Computed values

wurtzite AlP [P63mc]
functional: DFT-HSE06
calculated minimum direct band gap: 3.316 eV
measured: AlP (zincblende, F-43m): smallest direct gap 3.62 eV (298 K)

monoclinic Cs2MnP2O7 [No. 9]
functional: PBE+U
net magnetization: 0.00 Bohr magnetons per atom